NiO(OH) (P21) | r²SCAN+U | maximum magnetic moment on an individual atom: 1.03 μB | Js: 0.35 T | spin polarization ratio at the Fermi energy (absolute value): 100 % | energy by which FM order is favored over the best competing order: 11 meV per magnetic atom
NiY2O4 (I4/mmm, tetragonal) | r²SCAN | maximum magnetic moment on an individual atom: 1.48 μB | Js: 0.00 T | energy by which FM order is favored over the best competing order: -248 meV per magnetic atom